DFT results

[r2SCAN molecular dynamics] F-modified a-HfO2 (O → 2 F, 7.5 per nm²), initially bare, recoil ejection of HfF from the surface, HfF given 15.19 eV along the outward surface normal as one unit, bound by 1 Hf-O and 5 Hf-F bonds, Hf 2.21 Å beneath the top atom, 1.19 nm² cell, T = 0 K, one MD run, leaving fragment counted as the kicked atoms and any ligands that stayed on them, without those that detached (remark: may be off, as the trajectory didn't conserve energy well; a learned potential made the glass): elevation gain of the departing fragment at 142.19 fs = 3.51 angstrom, elevation gain of the departing fragment at 166.19 fs = 4.01 angstrom, elevation gain of the departing fragment at 190.19 fs = 4.53 angstrom, elevation gain of the departing fragment at 214.19 fs = 5.04 angstrom, elevation gain of the departing fragment at 241.14 fs = 5.53 angstrom
[r2SCAN molecular dynamics] α-cristobalite SiO2(101) with 4.9 ≡Si–OH per nm² and 3.7 added HF per nm², recoil ejection of HF from the surface, kick along the outward normal to the group HF as a whole, which has no covalent bonds to the surface and whose F lies 0.45 Å below the highest atom, 1.63 nm² cell at 0 K, one trajectory after a recoil of 1.359 eV, the departing fragment being the kicked atoms with any ligands that hung on them, less any that have broken away (remark: may be off, as the trajectory didn't conserve energy well): elevation gain of the departing fragment at 130.3 fs = 3.51 angstrom, elevation gain of the departing fragment at 164.8 fs = 4.01 angstrom, elevation gain of the departing fragment at 205.3 fs = 4.51 angstrom, elevation gain of the departing fragment at 328.3 fs = 5.00 angstrom
[r2SCAN molecular dynamics] hydroxylated (-111) surface of monoclinic ZrO2 with 4.5 bridging OH per nm², recoil ejection of Zr from the surface, kick along the outward normal to the Zr atom, which has 6 Zr-O bonds to the surface and lies 2.05 Å below the highest atom, 1.33 nm² cell at 0 K, one trajectory after a recoil of 23.0 eV, the departing fragment being the kicked atoms with any ligands that hung on them, less any that have broken away (remark: may be off, as the trajectory didn't conserve energy well): elevation gain of the departing fragment at 90.88 fs = 3.50 angstrom, elevation gain of the departing fragment at 131.77 fs = 4.01 angstrom, elevation gain of the departing fragment at 166.27 fs = 4.52 angstrom, elevation gain of the departing fragment at 192.8 fs = 5.00 angstrom